Computed values

Formula & Symmetry & Case & Functional & Remark & Result \\
\hline
CoSi & #198 & free-standing (100) nanofilm (thickness 0.66 nm), 12 atomic planes, top and bottom both Co/Si-terminated, each 0.87 Å from the next Co/Si layer inward as cut, ordered overlayer of 5.2 H adatoms per nm² on the upper surface & PBEsol on rescaled r2SCAN geometries & - & DOS at E$_F$ per conductor atom 0.841 states/(eV atom) \\
Si & #227 & Bi_Si at the ESF on the (111) plane, defect charge of +1 & HSE06 on r2SCAN geometries (VASP) & not checked against measurements & ΔE$_{seg}$ (site adjacent to the fault plane, nearest position, negative = segregation favored) 0.007 eV; segregation energy at the lowest-energy site near the fault (negative = bound) -0.065 eV \\
reaction Ir(CH2CHCHCH2)Cp(g) + 47/2 N2O(g) → Ir(s) + 9 CO2(g) + 47/2 N2(g) + 11/2 H2O(g) & - & - & CCSD(T) with measured sublimation enthalpies & - & reaction enthalpy at 298 K -74.02 eV \\
PtAl & P213 & free-standing 1.72 nm thick (110) film, 30 atomic layers, both faces Al-terminated and cut 0.65 Å above the next Al/Pt layer & r2SCAN & - & Fermi-level DOS per atom 0.291 states/(eV atom) \\
amorphous Si$_3$N$_4$ slab terminated by NH$_2$ (4.3 nm⁻²) and NH (4.3 nm⁻²) & - & O atom (in CH3O3S; bonded to S, and to Si of the surface) of reacted MeSO3H (split into CH3O3S (on Si) and H (on N)), adsorbate coverage of 0.86 per nm² & r2SCAN ΔSCF on r2SCAN+rVV10 geometries & its lab check passed, but had no case like this; one small patch, and a learned potential made the glass; the surface is metastable, as it has a lower form; other products may be lower & O 1s core-electron binding energy (CEBE) from the adsorbate-free substrate's vacuum level on a scale anchored to one measured line 537.39 eV \\
gaseous FeCpEt(CO)2 & - & - & PBE0-D3(BJ) & - & molecular dipole 2.69 D; highest occupied molecular orbital (HOMO) energy -6.78 eV; calculated HOMO-LUMO energy gap 6.21 eV; zero-point vibrational energy 444.1 kJ mol⁻¹; standard molar entropy at 298 K 452 J/(mol K); harmonic frequency of the mode with the highest IR intensity 2078 cm-1 \\
amorphous Al2O3 with 7.2 OH per nm² & - & band of the O-H stretch of OH bonded to Al (3 modes per cell), 1.1 nm² cell & PBEsol & one small patch, and a learned potential made the glass & d$_{avg}$ of the bonds involved in the stretching mode 0.968 Å \\
brookite TiO$_2$(010) (Pbca, free-standing slab, 8 cation layers) & - & clean slab, indexed to a 9.2 × 5.4 × 5.1 Å bulk cell & r2SCAN+rVV10 & not checked against measurements; the k-mesh can miss a band edge & mean ionization potential (IP) of the top and bottom surfaces 7.53 eV; mean electron affinity of the two faces 4.58 eV; calculated band gap (counting any surface states) 3.0 eV \\